CaBi2O6 (space group P-31m) / GGA-PBEsol / G<sub>H</sub> 40.48 GPa / E<sub>VRH</sub> 105.0 GPa / single-crystal elastic constant C11 188.7 GPa / single-crystal elastic constant C12 98.54 GPa / single-crystal elastic constant C13 51.87 GPa
AlGa<sub>3</sub>Pt<sub>4</sub>La<sub>2</sub> (space group P-4m2) / r²SCAN / lattice parameter a 4.306 Å / length of lattice vector c 10.51 Å
Hf2TiSnS8 (space group P2/m) / r²SCAN+D3(BJ) / directionally averaged hole effective mass (harmonic mean) 0.855 m_e
InZn<sub>2</sub>Y<sub>8</sub>(110) slab (space group C2/m), 4.8 Å thick film / HSE / workfunction 2.98 eV
Ag<sub>3</sub>RbTe<sub>2</sub>(110) slab (space group C2/m), 13.0 Å thick film / PET-OMat-S (machine-learned potential) / γ<sub>surf</sub> 0.19 J/m²
Ga<sub>2</sub>MgCa(110) slab (space group Fm-3m), 9.8 Å thick film / SG4 / theoretical VBM–CBM gap 0.00 eV
ZnCd<sub>2</sub>S<sub>2</sub>Se (space group Cm) / DFT-LDA / theoretical largest spacing between adjacent energy levels near the Fermi level 0.648 eV / theoretical electronic gap between occupied and empty levels 0.648 eV
SnPdSe<sub>4</sub> (space group P2<sub>1</sub>/c) / GGA-PBEsol / mean density of states in a window of roughly ±0.4 eV centred on E<sub>F</sub> 0.437 states/eV per atom
TiNb3Mo4 (space group Pmmm) / DFT-LDA / mean density of states in a window of roughly ±0.4 eV centred on E<sub>F</sub> 0.982 states/eV per atom
Co<sub>3</sub>VZr<sub>2</sub>(10-10) slab (space group P6<sub>3</sub>/mmc), 13.0 Å thick film / SevenNet-l3i5 (machine-learned potential) / γ<sub>surf</sub> 1.86 J/m²
Al3As2Sb (space group Pm), neutral As vacancy (site 4 of 4), 48-atom cell, from the pure elements / PET-OMat-S (machine-learned potential) / energy of formation 3.73 eV
MnNaSi<sub>2</sub>O<sub>6</sub> clinopyroxene, neutral O vacancy (site 1 of 3), 40-atom host supercell / PBEsol+DMFT / maximum long-time d-shell magnetic moment in the paramagnetic phase 4.701 μ_B / largest instantaneous d-shell moment m<sub>inst</sub> 4.735 μ_B
Cd<sub>5</sub>STe<sub>4</sub> (space group Cm), Te-site Se (site 2 of 4), site fraction 1/12 / HSE06@PBE / theoretical largest spacing between adjacent energy levels near the Fermi level 0.949 eV / theoretical electronic gap between occupied and empty levels 0.949 eV
RuNiAl (space group Cmcm), (001) surface, 9.4 Å film / GGA-PBEsol / γ<sub>surf</sub> 2.32 J/m²
MoWSe<sub>2</sub>Te<sub>2</sub> (space group P-3m1) / r²SCAN+D3(BJ) / theoretical largest spacing between adjacent energy levels near the Fermi level 0.741 eV / theoretical electronic gap between occupied and empty levels 0.741 eV
Mg<sub>3</sub>H<sub>4</sub>Si<sub>2</sub>O<sub>9</sub> (space group P31m), ultrathin sheet, layer count 2 / HSE06+D3 / cleavage energy 0.96 J/m²